formula & symmetry & theory & result \\
\hline
monoclinic RhMnLi4O6 & C2 & r2SCAN+U & zz component of the Mn electric-field-gradient tensor in its principal axis system 1.36 ×10²¹ V/m²; Mn-site field-gradient asymmetry parameter 0.26; modulus of the manganese nuclear quadrupole coupling e²Qq/h 10.8 MHz; highest NQR transition frequency for Mn 3.21 MHz; zz component of the Rh electric-field-gradient tensor in its principal axis system -18.8 ×10²¹ V/m²; Rh-site field-gradient asymmetry parameter 0.12 \\
orthorhombic PbMgRbCs & Ama2 & DFT-r2SCAN & zz component of the Cs electric-field-gradient tensor in its principal axis system -4.33 ×10²¹ V/m²; Cs-site field-gradient asymmetry parameter 0.20; modulus of the cesium nuclear quadrupole coupling e²Qq/h 0.359 MHz; highest NQR transition frequency for Cs 0.077 MHz; zz component of the Rb electric-field-gradient tensor in its principal axis system -2.36 ×10²¹ V/m²; Rb-site field-gradient asymmetry parameter 0.27 \\
TlCuZrF7 & Cmcm & r2SCAN+U & zz component of the Zr electric-field-gradient tensor in its principal axis system -7.37 ×10²¹ V/m²; Zr-site field-gradient asymmetry parameter 0.53; modulus of the zirconium nuclear quadrupole coupling e²Qq/h 31.4 MHz; highest NQR transition frequency for Zr 8.97 MHz \\
trigonal Ni2LaSrSb2 & P-3m1 & DFT-r2SCAN & zz component of the Sb electric-field-gradient tensor in its principal axis system -5.69 ×10²¹ V/m²; Sb-site field-gradient asymmetry parameter 0.00; modulus of the antimony nuclear quadrupole coupling e²Qq/h 74.7 MHz; highest NQR transition frequency for Sb 22.4 MHz \\
monoclinic HgBa2Br6 & P2_1/c & r2SCAN+rVV10 & zz component of the Ba electric-field-gradient tensor in its principal axis system 4.78 ×10²¹ V/m²; Ba-site field-gradient asymmetry parameter 0.27; modulus of the barium nuclear quadrupole coupling e²Qq/h 27.3 MHz; highest NQR transition frequency for Ba 13.8 MHz \\
monoclinic MgBrCl & C2/m & r2SCAN+rVV10 & zz component of the Mg electric-field-gradient tensor in its principal axis system 0.199 ×10²¹ V/m²; Mg-site field-gradient asymmetry parameter 0.17; modulus of the magnesium nuclear quadrupole coupling e²Qq/h 0.957 MHz; highest NQR transition frequency for Mg 0.286 MHz; zz component of the Br electric-field-gradient tensor in its principal axis system -2.17 ×10²¹ V/m²; Br-site field-gradient asymmetry parameter 0.95 \\
trigonal Ga2Cu2ScCa & P-3m1 & DFT-r2SCAN & zz component of the Ca electric-field-gradient tensor in its principal axis system -2.25 ×10²¹ V/m²; Ca-site field-gradient asymmetry parameter 0.00; modulus of the calcium nuclear quadrupole coupling e²Qq/h 2.22 MHz; highest NQR transition frequency for Ca 0.476 MHz; zz component of the Sc electric-field-gradient tensor in its principal axis system 1.12 ×10²¹ V/m²; Sc-site field-gradient asymmetry parameter 0.00 \\
tetragonal Ca2Cs3At2Br5 & I4/mmm & r2SCAN+rVV10 & zz component of the Ca electric-field-gradient tensor in its principal axis system 0.19 ×10²¹ V/m²; Ca-site field-gradient asymmetry parameter 0.00; modulus of the calcium nuclear quadrupole coupling e²Qq/h 0.187 MHz; highest NQR transition frequency for Ca 0.040 MHz; zz component of the At electric-field-gradient tensor in its principal axis system 14.7 ×10²¹ V/m²; At-site field-gradient asymmetry parameter 0.00 \\
Ca2Zn(BO3)2 & C2/m & DFT-r2SCAN & zz component of the Ca electric-field-gradient tensor in its principal axis system -0.68 ×10²¹ V/m²; Ca-site field-gradient asymmetry parameter 0.85; modulus of the calcium nuclear quadrupole coupling e²Qq/h 0.667 MHz; highest NQR transition frequency for Ca 0.132 MHz; zz component of the Zn electric-field-gradient tensor in its principal axis system 4.95 ×10²¹ V/m²; Zn-site field-gradient asymmetry parameter 0.54 \\
trigonal Au6TlCs3S5 & P31m & r2SCAN+rVV10 & zz component of the Cs electric-field-gradient tensor in its principal axis system 4.98 ×10²¹ V/m²; Cs-site field-gradient asymmetry parameter 0.45; modulus of the cesium nuclear quadrupole coupling e²Qq/h 0.413 MHz; highest NQR transition frequency for Cs 0.087 MHz; zz component of the Tl electric-field-gradient tensor in its principal axis system -9.62 ×10²¹ V/m²; Tl-site field-gradient asymmetry parameter 0.00 \\
orthorhombic Bi3GaMg6 & Pbam & r2SCAN+rVV10 & zz component of the Ga electric-field-gradient tensor in its principal axis system 18.3 ×10²¹ V/m²; Ga-site field-gradient asymmetry parameter 0.23; modulus of the gallium nuclear quadrupole coupling e²Qq/h 75.7 MHz; highest NQR transition frequency for Ga 38.2 MHz \\
tetragonal Sn2PtSrGe & I4mm & DFT-r2SCAN & zz component of the Ge electric-field-gradient tensor in its principal axis system -9.72 ×10²¹ V/m²; Ge-site field-gradient asymmetry parameter 0.00; modulus of the germanium nuclear quadrupole coupling e²Qq/h 46.1 MHz; highest NQR transition frequency for Ge 7.68 MHz \\